Simulation summary

crystal	case	method	remark	result
methyl-functionalized amorphous SiO2 (model of SiOCH) with 2.8 Si-CH3/nm² and 1.4 OH/nm²	reaction O-H* + TiBr4 → O-TiBr3* + HBr at a full inhibitor layer of (dimethylamino)trimethylsilane (bound by SiMe3(NMe2) + H* → SiC3H9* + C2H7N; 0.7 per nm²), 1.45 nm² slab cell, gas phase at 10 Pa	transition-state theory on HSE06-D3(BJ)//r2SCAN+rVV10	not checked against measurements; one patch of a glass that a learned potential made; the slab may have a lower form; with estimated vibrations	Arrhenius activation energy of the reaction from the adsorbed state (400 °C) 0.97 eV; log10 of the rate constant of the reaction from the adsorbed state in s⁻¹ (400 °C) 5.9; log10 of the reverse rate constant in s⁻¹ (400 °C) 7.9; Arrhenius activation energy of desorption of the gaseous product (400 °C) 0.37 eV; log10 of the rate constant of desorption of the gaseous product in s⁻¹ (400 °C) 11.0; log10 of the reaction probability per collision (400 °C) -6.4
clean W(110) surface	reaction Mo(CO)6 → Mo(CO)5* + CO* at a full inhibitor layer of iodoethane (bound by EtI → C2H4* + I* + ½ H2; 2.7 per nm²), 1.48 nm² slab cell, gas phase at 10 Pa	transition-state theory on optB88-vdW//r2SCAN+rVV10	not checked against measurements; from a constrained structure, not a true saddle; the inhibitors move aside, over an unknown barrier; the top may be a constrained point on the way into the layer; with estimated vibrations	Arrhenius activation energy of the reaction from the adsorbed state (250 °C) 0.61 eV; log10 of the rate constant of the reaction from the adsorbed state in s⁻¹ (250 °C) 4.1; log10 of the reverse rate constant in s⁻¹ (250 °C) 0.7; log10 of the forward rate per site in s⁻¹, ignoring the reverse reaction (250 °C) -4.1
bare Ru(0001)	reaction Ru(EtCp)2 → C14H17Ru* + H* (by C-H scission; Ru(EtCp)2 = bis(ethylcyclopentadienyl)ruthenium) at a full inhibitor layer of aniline (bound by aniline → C6H6N* + ½ H2; 1.9 per nm²), less one molecule per cell,, 1.57 nm² cell, gas at 10 Pa	transition-state theory on rev-vdW-DF2//r2SCAN+rVV10	not checked against measurements; with estimated vibrations	Arrhenius activation energy of the reaction from the adsorbed state (250 °C) 0.39 eV; log10 of the rate constant of the reaction from the adsorbed state in s⁻¹ (250 °C) 9.3; log10 of the reverse rate constant in s⁻¹ (250 °C) 6.8; log10 of the reaction probability per collision (250 °C) 0.0
amorphous Si3N4 with 4.3 NH2 and 4.3 NH per nm²	reaction N-H* + Ru(C6H6)(chd) → N-Ru(C6H6)(chd·H)* (Ru(C6H6)(chd) = (benzene)(1,3-cyclohexadiene)ruthenium) at a full inhibitor layer of acetic acid (bound by AcOH + NH2* → C2H3O2* + NH3; 4.3 per nm²), less one molecule per cell,, 1.16 nm² cell, gas at 10 Pa	transition-state theory on optB88-vdW//r2SCAN+rVV10	not checked against measurements; a spectator ligand has slipped on or left its metal; its edge-sharing tetrahedra may be unusually reactive; one patch of a glass that a learned potential made; the slab has a lower form; with estimated vibrations	Arrhenius activation energy of the reaction from the adsorbed state (250 °C) 1.82 eV; log10 of the rate constant of the reaction from the adsorbed state in s⁻¹ (250 °C) -4.3; log10 of the reverse rate constant in s⁻¹ (250 °C) 7.4; log10 of the forward rate per site in s⁻¹, ignoring the reverse reaction (250 °C) -9.1
amorphous Al2O3 with 7.2 OH per nm²	reaction O-H* + Ru(EtCp)2 → O-Ru(EtCp)* + EtCpH (Ru(EtCp)2 = bis(ethylcyclopentadienyl)ruthenium) at a full inhibitor layer of acetylacetone (enol) (bound by Hacac + OH* → C5H7O2* + H2O; 3.6 per nm²), less one molecule per cell,, 1.11 nm² cell, gas at 10 Pa	transition-state theory on optB88-vdW//r2SCAN+rVV10	not checked against measurements; an unconfirmed saddle; one patch of a glass that a learned potential made; the slab has a lower form; with estimated vibrations	Arrhenius activation energy of the reaction from the adsorbed state (250 °C) 2.68 eV; log10 of the rate constant of the reaction from the adsorbed state in s⁻¹ (250 °C) -13.9; log10 of the reverse rate constant in s⁻¹ (250 °C) 10.4; log10 of the reaction probability per collision (250 °C) -24.2
a-HfO2 slab with 6.7 surface OH per nm²	reaction O-H* + HfCp(NMe2)3 → O-Hf(C5H5)(NMe2)2* + HNMe2 (HfCp(NMe2)3 = (cyclopentadienyl)tris(dimethylamido)hafnium) at a full inhibitor layer of trichloro(propyl)silane (bound by Si(nPr)Cl3 + H* → SiC3H7Cl2* + HCl; 2.5 per nm²), less one molecule per cell,, 1.19 nm² slab cell, gas phase at 10 Pa	transition-state theory on rev-vdW-DF2//r2SCAN+rVV10	not checked against measurements; a surface atom is drawn up, over an unknown barrier; from a constrained structure, not a true saddle; one patch of a glass that a learned potential made; the top may be a constrained point on the way into the layer; with estimated vibrations	Arrhenius activation energy of the reaction from the adsorbed state (250 °C) 1.43 eV; log10 of the rate constant of the reaction from the adsorbed state in s⁻¹ (250 °C) -5.7; log10 of the reverse rate constant in s⁻¹ (250 °C) 5.7; log10 of the reaction probability per collision (250 °C) -16.5